Calculated properties

| Formula | Space group | Method | Elastic constant C33 [GPa] | Elastic constant C44 [GPa] | Voigt-Reuss-Hill Poisson ratio ν_VRH |
|---|---|---|---|---|---|
| Zr3S2Te4 | P3m1 | HSE06+D3(BJ) | 62.63 | 21.82 | 0.203 |